Calculated properties

According to RPBE on rescaled r2SCAN geometries, a suspended (110)-oriented film, 1.3 nm in thickness, of scandium trialuminide (Al3Sc) in Pm-3m (9 atomic layers thick, Al-terminated top and bottom, top side covered with 4.2 ordered O adatoms per nm²) (remark: not checked against measurements) has an adsorption energy per O atom (against ½ O2, negative if bound, without zero-point energy) of -3.84 eV.